## Zn2Si (P-3m1), on the lattice of Zn2Ga
rSCAN results
calculated band gap Eg: 0.00 eV

## CuC4N2H4Cl2 (C2/m)
HSE06+D3(BJ) results
remark: without LO-TO splitting
top zone-centre optical mode: 3261 1/cm